Calculated properties

| Formula | Symmetry | System | Method | Remark | Result | expt. |
|---|---|---|---|---|---|---|
| Ga4As3P | P-43m, No. 215 | - | G0W0 from r2SCAN (with r2SCAN's spin-orbit coupling added) | - | theoretical minimum direct band gap (G0W0+SOC) 1.70 eV; theoretical ΔEg (direct minus fundamental, SOC-corrected G0W0) 0.00 eV | - |
| Y3Se2 | Pnma | - | r²SCAN | - | modulus of elasticity in shear 45 GPa; Young's modulus E 113 GPa | - |
| MgSnO3 | R3c | - | HSE | - | theoretical minimum direct energy gap 4.26 eV; theoretical band gap in the presence of spin-orbit coupling 4.14 eV | MgSnO3 (phase not stated): optical gap = 3.38 eV (film, direct allowed, spray-deposited from 1:1 Mg:Sn solution, annealed at 500 C, Tauc plot) |
| Ta5W(0 0 1) | C2/m, No. 12 | - | r²SCAN | - | surface formation energy 2.85 J m⁻² | - |
| galena (PbS) | Fm-3m, No. 225 | - | r²SCAN | - | volumetric mass density 7.45 g/cc; energy above the convex hull of competing phases -367 meV per atom; cohesion energy 3.55 eV per atom | density = 7.5 g/cm³ (cubic), cohesive energy = 135.9 kcal/mol (NaCl type) |
| HfZr3O8 | I-42m | interstitial Sc | the study of a defect (r2SCAN, against HSE06's band edges) | - | ΔEf of the defect at midgap under optimal growth conditions for its formation 0.14 eV; interstitial E_f at EF = Eg/2 (elemental chemical potential) -1.38 eV | - |
| MgZnSi2As4 | I-4, No. 82 | - | the study of doping limits (r2SCAN, against HSE06's band edges) | - | p-type dopability limit above the valence band edge 0.18 eV; n-type doping limit (E_CBM − EF) 0.34 eV | - |
| Fe3Al2Ge(10-10) | P-3m1, No. 164 | spin polarisation off | r2SCAN+rVV10 | - | work function 4.92 eV | - |
| Mg7In8MoF40 | P-1 | - | HSE | - | theoretical band gap 0.00 eV | - |
| Sr23CaSn4O32 | Cmmm, No. 65 | - | r2SCANh | - | theoretical band gap in the presence of spin-orbit coupling 3.75 eV; volumetric mass density 4.92 g/cc; energy above the convex hull of competing phases 35 meV per atom | - |
| Er2OsAl3 | P6_3/mmc, No. 194 | - | r²SCAN | - | mean E_vac for a set of vacancies 2.21 eV | - |
| U3Ni3Sn4 | I-43d | - | r²SCAN | - | volumetric mass density 10.78 g/cc; energy above the convex hull of competing phases -13 meV per atom; cohesion energy 4.70 eV per atom; Fermi-level density of states 0.95 per eV per atom | - |
| Ti15MoS32 | R-3m, No. 166 | spin polarisation off | r2SCANh | - | volumetric mass density 3.26 g/cc | - |
| ZnInGaO4 | R3m, No. 160 | - | r2SCAN+rVV10 | - | theoretical minimum direct energy gap 1.74 eV | ZnInGaO4 (R-3m): band gap = 3.5 eV (single crystal) |
| alpha″-Cd3As2 | P4_2/nmc, No. 137 | - | r2SCAN+rVV10 | - | net magnetization 0.00 μ_B/atom | - |
| Zr15ReO32 | P1, No. 1 | - | r²SCAN | the magnetic order is undecided | maximum local magnetic moment 1.41 μB; net magnetization 0.06 T; ferromagnetic stabilization energy relative to the lowest competing magnetic order -1 meV per magnetic atom | - |